DFT results

[BEEF-vdW on rescaled rev-vdW-DF2 geometries] S_Ta in ε-TaN(101̄1) (N termination, site depth 0.6 Å), S relaxes off the site (remark: the same calculation in rev-vdW-DF2 missed its lab check on pure metals; metastable, as the impurity lies over 1 eV lower away from the site): substitution energy (S taken from gaseous H2S minus H2, Ta returned to solid Ta) = 0.74 eV
[detailed balance with unit sticking on RPBE//rev-vdW-DF2] surface-bound SiBr₂ on (210)-oriented HfSi (silicon termination, axial lengths b < c < a) (remark: the same calculation in rev-vdW-DF2 missed its lab check on binding energies; some starts fell apart, so it may be short-lived): log10 of the desorption rate constant in s⁻¹ (200 °C) = -2.0, log10 of the desorption rate constant in s⁻¹ (300 °C) = 1.2, log10 of the desorption rate constant in s⁻¹ (400 °C) = 3.5
[DFT (PBEsol)] Pr-doped, O-deficient tetragonal ZrO₂ (P42/nmc) with Pr on 18.8% of cation sites and compensating vacancies on 4.69% of O sites, stress-free, one quasi-random Zr26Pr6O61 cell (remark: not checked against measurements; the tetragonal cell is distorted, and is tetragonal only on average; nearer to cubic than to tetragonal): mean optical permittivity = 5.36
[r²SCAN+rVV10] O₂ adsorbed on As-S dimer-terminated GaAs(100)-(2×2), coverage 0.78 per nm², intact (remark: not checked against measurements; at best metastable, as a reacted form is lower in r2SCAN+rVV10; a bond of the surface opens): adsorption energy (negative if bound) = -1.13 eV